{"formula": "CaCu4In", "sg": "F-43m", "case": "+0.75% uniaxial strain along [001]", "xc": "HSE06", "lowest optical phonon frequency at Γ (imaginary shown as negative) [cm⁻¹]": 98.24}
{"formula": "rhombohedral Al7P2As4Sb", "sg": "R3m", "xc": "PBEsol", "remark": "without LO-TO splitting", "highest Γ-point phonon frequency [cm⁻¹]": 441}